Cs2ZnPb (Cmcm), (110) surface by r²SCAN => surface energy 0.22 J/m^2
Ba3Ti3O6(BO3)2 (P31m), (10-11) surface by r²SCAN => surface energy 1.07 J/m^2